First-principles data

Pt₂Ir₄Mo₅W (Pmm2) was studied in r2SCAN meta-GGA, where its DOS within ~0.4 eV of E_F equals 0.615 states/eV per atom.